Crystal  Space group  Case  Method  Remark  Result
CHNH* → HCN* + H* on Pt(111)  -  -  RPBE//rev-vdW-DF2  not checked against measurements  Δ_rE for separately adsorbed species 0.51 eV
monoclinic HfO2  P21/c, monoclinic  N replacing O neighboring Cu in an interstitial position (N_O–Cu_i), charge +1, spin 1/2, on the O site with 3 Hf at a mean 2.08 Å, about C1 symmetry, nucleus: O with 1 Cu at 1.94 Å and 3 Hf at 2.13 to 2.19 Å, 1.94 Å from the atom with the most spin  HSE  -  principal component of A(¹⁷O) with the smallest absolute value -12.9 MHz; ¹⁷O HFC principal value A_ii (second largest in magnitude) -13.0 MHz; ¹⁷O HFC principal value A_ii (greatest in magnitude) -47.5 MHz; A_iso^core(¹⁷O) 8.95 MHz
Ru substituting for Al at the coincidence interface of Al3Sc(111) with Ru(0001)  -  one solute atom per 0.87 nm², matched at 3:13 surface cells, rotated by 16.1°, Ru strained by 2.7% and 2.7%  GGA-PBEsol  not checked against measurements; an idealized interface, with no sites tried inside the Ru  E_seg at the most stable segregation site, relative to a substitutional site in bulk Al3Sc (negative if bound) 0.07 eV
a Si dangling bond (backed by three C) with added SH near the interface of Al2O3 on 4H-SiC(0001)  -  0.9 Å into the 4H-SiC from interface 1, the Si face, (0001), of 4H-SiC against Al2O3  r²SCAN  one site in one model; the site was built around H, so may be tight; a lower structure may be missing; the passivant also bonds to other atoms; a nearby site is lower; a lower state of another sort isn't counted; its depth differs with its charge; not checked against measurements  passivation reaction energy (negative if exothermic) exchanging atoms with orthorhombic S8 and H2 molecules (Fermi level at mid-gap of 4H-SiC) 0.08 eV; passivation ΔE (exothermic negative) for reaction with H2S giving off 1/2 H2, Fermi level at gap center of 4H-SiC 0.36 eV
interstitial oxygen near the HfSiO4/Si(001) heterointerface  -  0.5 Å into the Si from interface 2, the lower (001) face of Si against HfSiO4, bonded to 3 Si at charge +2, bonded to 2 Si at charge -2  HSE  one site in one model; a metastable level; not converged with the cell's size; its depth differs with its charge; this method missed its lab check  thermodynamic transition level ε(+2/+1) relative to the Si valence band maximum 0.23 eV; thermodynamic transition level (+2/+1), energy below the conduction band minimum of Si 0.90 eV; Fermi level above the amorphous HfSiO4 VBM at which charge states +2 and +1 have equal formation energy 3.56 eV; separation between the amorphous HfSiO4 conduction-band edge and the +2/+1 trap level, E_C − E_t 2.34 eV
wurtzite AlN  -  Ni replacing Al (Ni_Al), charge -2, spin 1/2, about Cs symmetry, nucleus: N with 4 Al at 1.88 to 1.90 Å, 3.18 Å from the atom with the most spin  r²SCAN on HSE06 geometries  -  C_Q(¹⁴N) -0.07 MHz; ∫(ρ↑ − ρ↓) dV over the atom's Voronoi cell 0.009 electrons
near-interface O vacancy complexed with 2 H atoms for SiO2 on the polar faces of GaN  -  2.5 Å into the amorphous SiO2 from interface 1, the Ga face, (0001), of GaN against SiO2  r²SCAN  one site in one model; the passivant doesn't stay bonded at the defect; the defect moves or rebonds away from this site; the same calculation in HSE06 missed its lab check  ε(+4/+2) − E_VBM, GaN 0.73 eV
Ti(NMe2)4 adsorbed on chlorinated rutile TiO2(110), with 2.6 terminal Cl and 2.6 bridging Cl per nm²  -  coverage 0.87 per nm², intact  RPBE-D3//r²SCAN+rVV10  not checked against measurements; the gap nearly closes, so it's sensitive to the cell and method; depends on the slab's thickness  adsorption energy, negative when adsorption is favourable -1.16 eV
hexagonal La2O3  P-3m1  Ge on La's site next to Ge on La's site, charge +1, spin 1/2, about C1 symmetry, nucleus: Ge with 4 O at 1.75 to 1.79 Å, part of the defect, 3.76 Å from the atom with the most spin  r²SCAN on HSE06 geometries  this charge is never the stable one  ⁷³Ge quadrupolar coupling constant -19.7 MHz; ∫(ρ↑ − ρ↓) dV over the atom's Voronoi cell 0.001 electrons
reaction in which aqueous H2O2 retains its O–O bond while splitting the Hf–N bond of a HfF3-NH2 cluster mimicking an oxidized hafnium nitride surface  -  3 further explicit waters, etchant at 1 mol/L, a path on which the metal first binds the new group  ωB97M-V/SMD//B3LYP-D4  this method missed its lab check; includes the metal's uptake of water; the metal may hold too few waters  ΔG of the product complex vs. separated reactants (25 °C) -166.7 kJ mol⁻¹
interstitially incorporated Ir in amorphous Y2O3  -  charge 0, mean over cells  r²SCAN  not checked against measurements; a learned potential made the glass  effective migration barrier over 10 Å, measured from the lowest site 3.07 eV
rutile SnO2  -  S replacing O (S_O), charge +1, spin 1/2, about C2v symmetry, nucleus: Sn with 5 O at 1.91 to 2.08 Å and 1 S at 2.36 Å, 2.36 Å from the atom with the most spin  HSE  this charge is never the stable one  ∫(ρ↑ − ρ↓) dV over the atom's Voronoi cell -0.005 electrons; PAW-sphere s spin population of the atom -0.003 electrons; l = 1 component of the spin population in the atom's PAW sphere -0.005 electrons; d-orbital spin population in the atom's PAW sphere -0.003 electrons; f-electron spin density integrated over the atomic PAW sphere 0.001 electrons
a parallel bilayer of boron phosphide sliding from Ab Bc to Ab Ca stacking  -  sites lettered from the bottom, anions in capitals  LDA  not checked against measurements  a (constrained to the monolayer lattice constant a_ML) 3.181 Å; change in the potential step ΔV = V(vacuum above) − V(vacuum below) -292.4 mV; 2D ferroelectric polarization (half the magnitude of the out-of-plane dipole change per area on switching) 1.294 pC/m; energy barrier for interlayer sliding 12.32 meV per unit cell; area-normalized sliding barrier 1.405 meV Å⁻²; peak interlayer shear stress τ_max 383 MPa
PtSi  Pnma, orthorhombic  C at a vacancy of Pt near Pt on Si's site  RPBE  not checked against measurements; the crystal distorts easily, so it may depend on the cell; may depend on the cell's size  formation energy relative to the C_Si substitution -1.18 eV
Sn at the Σ3 (111)[1-10] symmetric tilt grain boundary in fcc Ir  -  one solute atom per 0.77 nm²  r²SCAN  this method missed its lab check  E_seg,min (from a bulk Ir substitutional site, negative if bound) -0.10 eV
a-Ga-Zn-O (cation ratio Ga:Zn = 1:2)  -  O atom (neighbours Ga at 1.86 Å (which has 4 O), Ga at 1.88 Å (4 O), Zn at 2.02 Å (4 O); 3.78 Å from the defect) at an O vacancy (charge 0; the missing O was bonded to 1 Ga and 2 Zn; nearest metals Zn at 1.4 Å, Ga at 1.5 Å, Zn at 2.2 Å, Ga at 3.2 Å and Ga at 3.5 Å)  r²SCAN with half a core hole  such values missed their lab check; a learned potential made the glass  O K-edge absorption onset shift relative to the same atom without the defect -0.09 eV; shift of the intensity-weighted mean energy of the O K-edge absorption vs. the same atom with the defect absent 0.07 eV
β-phase Si3N4(0001) at coverages of 6.0 NH2 nm⁻² and 6.0 NH nm⁻²  -  reaction N-Zr(NH2)2(NMe2)* + NH3 → N-Zr(NH2)3* + HNMe2 (co-reactant's ligand exchange; following N-H* + Zr(NMe2)4 → N-Zr(NMe2)3* + HNMe2 and then N-Zr(NMe2)3* + NH3 → N-Zr(NH2)(NMe2)2* + HNMe2 and then N-Zr(NH2)(NMe2)2* + NH3 → N-Zr(NH2)2(NMe2)* + HNMe2; the grafted Zr is bonded to one N, one NH and one NH2 of the surface), 1.50 nm² cell  HSE06-D3(BJ)//r²SCAN+rVV10 with a ωB97M-V cluster correction  not checked against measurements  reaction energy from separated reactants to separated products 0.20 eV; reaction energy from isolated reactants to adsorbed products (before desorption) -0.31 eV; energy of desorption of the volatile reaction product 0.51 eV
clean Ag(111)  -  ordered monolayer of the carboxylic acid C7HF5O2 (R-COOH → RCOO* + ½ H2, R = pentafluorophenyl), 2.78 molecules per nm², 1 per cell  rev-vdW-DF2  this kind of calculation missed its lab check  SAM thickness (uncoated surface's top atom to molecules' top atom, H atoms excluded) 6.4 Å
a-In-Zn-O (cation ratio In:Zn = 1:5)  -  O atom (neighbours In at 2.01 Å (which has 4 O), Zn at 2.01 Å (4 O), Zn at 2.12 Å (4 O), Zn at 2.27 Å (4 O); 2.29 Å from the defect) at an O vacancy (charge 0; the missing O was bonded to 1 In and 3 Zn; nearest metals Zn at 1.7 Å, Zn at 1.9 Å, Zn at 2.0 Å, In at 2.6 Å and Zn at 3.1 Å), 1 eV broadening, energy scale calibrated to ZnO's measured peak  r²SCAN with a full core hole  such values missed their lab check; a learned potential made the glass; it may ionize in a larger cell  leading-edge position of the O K-edge XAS at σ_abs = 0.25 Mb 530.61 eV; centroid energy of the O K-edge absorption spectrum between 528 and 548 eV 538.23 eV; O K-edge NEXAFS peak position (1st of 4) 531.4 eV; O K-edge XAS peak position (peak 2 of 4) 534.2 eV; oxygen K-edge NEXAFS peak position (3rd peak out of 4) 537.2 eV; E_peak (O K-edge XAS, peak 4 of 4) 540.6 eV
isolated slab with 6 metal-atom layers built from bulk P21/c Hf0.5Zr0.5O2 in the (001) orientation  -  Hf and Zr in alternate planes, 2×1 cell, bare, doped with 2 Nd for Hf and 1 O vacancy per 53 Å² cell, dopants in the middle layers  LDA on r²SCAN+rVV10 geometries  not checked against measurements  Nd solution energy with hexagonal Nd2O3 as source and monoclinic HfO2 as sink 0.310 eV per Nd
Mn solute at the bcc Mo Σ7 (321)[-111] STGB  -  substituting for Mo, 5.38 solute atoms per nm²  r²SCAN + Landauer transport  this method missed its lab check on pure metals' clean boundaries; the solute changed the boundary's structure; the functionals differ widely on the added resistance; what a magnetic solute adds depends strongly on the functional; the functionals differ on the solute's moment; may not be converged  impurity-induced excess boundary resistance (resistance × area) 0.224 fΩ m²; ASR (area-specific resistance) 0.990 fΩ m²; average reflection probability R 54.1 %; Landauer conductance divided by cross-sectional area 0.5467 ×10¹⁵ S/m²
α-quartz SiO2  P3221, trigonal  Al replacing Si neighboring Sn replacing Si (Al_Si–Sn_Si), charge 0, spin 1/2, about C1 symmetry, nucleus: Si with 4 O at 1.59 to 1.62 Å, 3.34 Å from the atom with the most spin  HSE  HSE06, which gave the structure, may spread the hole too far  ∫(ρ↑ − ρ↓) dV over the atom's Voronoi cell -0.001 electrons
LiNbO3-type LiTaO3  -  As in an interstitial position (As_i)  HSE  a lower state may be missing; an unsure finite-size correction; the host's gap is unsure; the guest may have taken a host atom's site; this method missed its lab check  (5+/3+) charge transition level below the CBM 2.47 eV
wurtzite BeO  P63mc, hexagonal  Pt replacing Be (Pt_Be)  HSE  -  minimum Pt–O interatomic distance in charge state -1 2.07 Å; Pt dopant offset from the lattice site at q = -1 0.09 Å; minimum Pt–O interatomic distance in charge state -2 1.99 Å; Pt dopant offset from the lattice site at q = -2 0.46 Å; minimum Pt–Be interatomic distance in charge state -4 2.17 Å; Pt dopant offset from the lattice site at q = -4 0.09 Å
reaction NiCp(NO)(g) + 2 SiH3N(CH3)2(g) → NiSi2(s) + CpH(g) + 2 CH3NCH2(g) + H2(g) + NH3(g) + H2O(g)  -  -  CCSD(T) with measured sublimation enthalpies and rev-vdW-DF2's formation energy of the solid  -  reaction enthalpy at 298 K -2.01 eV
monoclinic-phase (P21/c) Hf0.5Zr0.5O2 (001) capacitor with shorted Ta-terminated TaN(111) top and bottom electrodes  -  8 cation planes thick, ordered alloy, clamped to the polar phase's lattice, twofold axis a along the polar phase's long axis, rock-salt TaN strained to fit the film, abrupt single-domain model  LDA on r²SCAN+rVV10 geometries  not checked against measurements; an electrode reconstructed in the reference capacitor  energy difference ΔE with respect to the equivalent polar-film capacitor -43 meV per formula unit
Ru at the Σ3 (111)[1-10] symmetric tilt grain boundary (coherent twin) in fcc Rh  -  substituting for Rh, 5.33 solute atoms per nm²  r²SCAN + Landauer transport  this method missed its lab check on pure metals' clean boundaries; the solute hardly binds there; the solute's site lies off the boundary plane; may not be converged  impurity-induced excess boundary resistance (resistance × area) 0.0541 fΩ m²; ASR (area-specific resistance) 0.128 fΩ m²; average reflection probability R 22.1 %; Landauer conductance divided by cross-sectional area 1.727 ×10¹⁵ S/m²
baddeleyite (ZrO2)  -  Cl replacing O neighboring Ta replacing Zr (Cl_O–Ta_Zr), charge -1, spin 1/2, on the O site with 3 Zr at a mean 2.09 Å, about C1 symmetry, nucleus: Zr with 6 O at 2.03 to 2.26 Å and 1 Cl at 2.60 Å, 3.64 Å from the atom with the most spin  HSE  this charge is never the stable one  ∫(ρ↑ − ρ↓) dV over the atom's Voronoi cell 0.003 electrons; PAW-sphere s spin population of the atom 0.002 electrons; d-orbital spin population in the atom's PAW sphere 0.001 electrons
bare NiAl(110) surface  -  ordered monolayer of the carboxylic acid C13H23F3O2 (R-COOH → RCOO* + ½ H2, R = 12,12,12-trifluorododecyl), 4.33 molecules per nm², 1 per cell  rev-vdW-DF2  not checked against measurements  reaction energy per molecule relative to the uncoated surface and gas-phase molecules (negative = favorable) -2.51 eV; reaction energy per unit area relative to the uncoated surface and gas-phase molecules (negative = favorable) -10.9 eV/nm²; work function of the surface without the monolayer 4.95 eV
the transition state of the gas-phase protolysis Rh(EtCp)(chd) + CH3OH → Rh(CH3O)(chd) + EtCpH  -  singlet path; EtCpH: 1-ethylcyclopentadiene, chd: 1,3-cyclohexadiene  ωB97X-D3(BJ)  -  r_Rh–C (breaking bond) 2.31 Å; breaking-bond Rh-C MBO 0.76; r_H–O (breaking bond) 1.42 Å; breaking-bond H-O MBO 0.24; d(Rh–O) of the forming bond 2.06 Å; Mayer bond order of the incipient Rh···O bond 0.45
zinc-blende AlAs  -  vacancy on the As sublattice (V_As), net spin 0 μB at charge +1 and 1 μB at charge 0  HISS + one-dimensional multiphonon theory with HSE06 coupling  one charge is never the lowest (negative U); the carrier changes its orbital on the way; from an extrapolated curve; such values missed their lab check badly, and real capture can be far faster  σ_p(T = 300 K) for direct multiphonon capture of a hole at a defect of charge 0 1.9e-21 cm²
Al(CH3)3* → Al(CH3)2* + CH3* step on a mixed Al/Rh-terminated RhAl(110) slab carrying 7.9 co-adsorbed CH3 per nm² beforehand  -  1.01 nm² cell  rev-vdW-DF2  this method puts whole depositions too far uphill; an adsorbed state may be short-lived  Δ_rE for separately adsorbed species 1.19 eV